First-principles data

rev-vdW-DF2//r²SCAN+rVV10 predicts that the reaction SiH4(g) → SiH3* + H* (dissociative adsorption) at facing atoms of two dimer rows (bare Si and bare Si) on bare Si(001)-2×1 surface (2.36 nm² supercell) (remark: r2SCAN+rVV10 missed its lab check on barriers; a state with two lone dangling bonds may have a lower, spin-polarized form) has an E_a from the adsorbed state of 0.04 eV, an apparent activation energy (TS relative to the separated reactants) of -0.34 eV, a reverse reaction barrier of 1.30 eV and an energetic span of the reaction path (largest rise from any state to a later one) of 0.04 eV.

RPBE//r²SCAN+rVV10 predicts that the etch step (*O)3SiF + H(g) → (*O)2SiHF + *O• (H• breaking the Si-O back bond, from the Si side) on (101) surface of α-cristobalite SiO₂ with 4.9 fluorine atoms per square nanometer (cell area 1.63 nm²) (remark: r2SCAN+rVV10 missed its lab check on barriers; a lower path may exist; semilocal DFT tends to lower or remove radicals' barriers; the saddle may be that of another motion) has an E_a (from the adsorbed state) of 1.57 eV, an E(TS) − E(separated reactants) of 1.64 eV, an activation energy of the reverse reaction of 0.03 eV and an overall E_a (max. rise from any state to a later state) of 1.64 eV.

r²SCAN+rVV10 gives the reaction O-H* + O-MoO2Cl* → (O)2MoO2* + HCl (later ligand exchange; following O-H* + MoO2Cl2 → O-MoO2Cl* + HCl; the grafted Mo is bonded to one O and one OH of the surface) on amorphous InGaZnO₄ surface with an OH density of 6.9 nm⁻² (1.16 nm² supercell) (remark: this method missed its lab check on barriers; one patch of a glass that a learned potential made) a forward activation energy of 0.66 eV, a backward barrier from the adsorbed products of 0.12 eV and a maximum uphill energy along the full pathway through desorption, from any state to any later one of 1.03 eV.

rev-vdW-DF2//r²SCAN+rVV10 predicts that the reaction Mo(cht)(CO)3 → Mo(cht)(CO)2* + CO (Mo(cht)(CO)3 = tricarbonyl(cycloheptatriene)molybdenum) on Cu2O(100) with 5.6 bridging OH per nm² (a model of copper's native oxide) (1.43 nm² cell) (remark: r2SCAN+rVV10 missed its lab check on barriers) has an activation barrier relative to the adsorbed state of 1.51 eV and an apparent barrier (transition state vs. separated reactants) of 0.74 eV.